Q: What does HSE06 give for Al₆TeO₁₂ (R3̄)?
A: The electron effective mass m* is 0.52 mₑ.

Task: estimate the SevenNet-0 (machine-learned potential) result for GaYO₂Se (P4mm).
Answer: volume 17.2 Å^3/atom